Calculations on interstitial vanadium (V, which isn't a vacancy) in diamond cubic Si [Fd-3m] (in its lowest form at each charge) with HSE06 hybrid DFT yield a ΔE^f (q = +2, E_F = E_v, hydrostatic, ΔV/V_0 = -1.5%) of 81 meV, a ΔE^f (q = +2, E_F = E_v, hydrostatic, ΔV/V_0 = +1.5%) of -77 meV, a formation enthalpy change of the defect in charge state +2 with -2% equibiaxial strain in the (001) plane, Fermi energy at the valence-band edge of 327 meV, a formation enthalpy change of the defect in charge state +2 with +2% equibiaxial strain in the (001) plane, Fermi energy at the valence-band edge of 210 meV, a strain-induced shift in formation energy for charge state q = +2 with E_F at the valence band maximum, uniaxial stress along [110], ε = -1% of 178 meV and a strain-induced shift in formation energy for charge state q = +2 with E_F at the valence band maximum, uniaxial stress along [110], ε = +1% of 48 meV.

Calculations on an Y dopant on a Hf site (Y_Hf) in m-HfO2 (lowest formation energy configuration for each q) with HSE06 hybrid DFT (remark: not checked against measurements) yield a ΔE^f (q = -1, E_F = E_v, hydrostatic, ΔV/V_0 = -1.5%) of 143 meV, a ΔE^f (q = -1, E_F = E_v, hydrostatic, ΔV/V_0 = +1.5%) of -135 meV, a formation enthalpy change of the defect in charge state -1 with -2% equibiaxial strain in the (001) plane, Fermi energy at the valence-band edge of 343 meV, a formation enthalpy change of the defect in charge state -1 with +2% equibiaxial strain in the (001) plane, Fermi energy at the valence-band edge of -290 meV, a strain-induced shift in formation energy for charge state q = -1 with E_F at the valence band maximum, uniaxial stress along [100], ε = -1% of 78 meV and a strain-induced shift in formation energy for charge state q = -1 with E_F at the valence band maximum, uniaxial stress along [100], ε = +1% of -80 meV.